Within PBEsol on HSE06 geometries, the $\mathrm{Ga_{Sn}}$ defect in cassiterite (SnO$_2$) (charge +1, spin 1, about C2v symmetry, nucleus: Sn with 6 O at 2.02 to 2.19 Å, 2.19 Å from the atom with the most spin, mean of 2 alike) (remark: not a gapped ground state in this method; the isotropic part lacks core polarization) is found to have a ¹¹⁹Sn isotropic hyperfine parameter of 81.7 MHz and an anisotropic ¹¹⁹Sn hyperfine coupling constant b (A∥ = a + 2b) of 2.36 MHz.